## RuO(cymene) adsorbed on Ru(10-15), cymene: p-cymene
rev-vdW-DF2 results
remark: a bond is so stretched that an adsorbate may be little more than its pieces
shortest bond between an Ru atom of the adsorbate and an Ru atom of the surface: 2.50 angstrom
d_min(C–Ru), adsorbate C to surface Ru: 2.15 angstrom
d_min(O–Ru), adsorbate O to surface Ru: 2.07 angstrom
maximum C-C bond length within the adsorbate: 1.54 angstrom
d_Ru–O of the adsorbed species: 2.01 angstrom